DFT results

At the DFT-HSE06 level, orthorhombic LiGaO2 (Pna2_1) shows a formation energy of -2.12 eV/atom. At the r2SCAN+D4 level, monoclinic Ag2MoI4O14 (C2/c) shows a formation energy of -0.67 eV/atom. At the r2SCAN+D4 level, rhombohedral Na2Ta4O11 (R-3c) shows a formation energy of -3.03 eV/atom. Experiment gives BeS (F-43m) a formation enthalpy of -55.8 kcal/mol (298 K). At the MS2 level, zinc-blende BeS (F-43m) shows a formation energy of -1.23 eV/atom.